hexagonal Y2ScAlO6 (space group P-6m2, no. 187) by LDA → ΔEf -3.8 eV atom⁻¹
tetragonal CeIrSi3 (space group I4mm, no. 107) by PBE (remark: doubtful) → density of states N(E) averaged over approximately EF ± 0.2 eV 1.019 states/eV per atom, spin polarization near the Fermi level 48.23 %